First-principles data

Q: What does r2SCAN+rVV10 give for a gain peak (mostly the C-C stretch of CH bonded to two C) in the infrared difference spectrum (after less before, reacting groups only, field normal to the surface, 20 cm-1 line width) of the step Si-H* + SiPh(OMe)3 → Si-SiPh(OMe)2* + MeOH on Si(100)-(2×1) with the dangling bond of each dimer atom saturated by H (1.2 nm² supercell) (remark: the product may have lower forms)?
A: The ν̃_harm is 1136 cm^-1.

Task: estimate the r2SCAN+rVV10 result for a Si dangling bond (backed by two Si and one Ge, a model of the Pb1 centre) near the interface of SiO2 on Si0.5Ge0.5(001) strained to the silicon lattice (1.0 Å into the Si0.5Ge0.5 from interface 1, total charge 0, reaction: Si• + H2O → Si-OH + H) (remark: one path at one site in one model; the released atom ends up bonded, not free; an end point may not be fully relaxed; the products have a lower arrangement; the end differs between HSE06 and r2SCAN; not checked against measurements).
Answer: energy change from the isolated neutral dangling bond and gaseous H2O to the final state 0.31 eV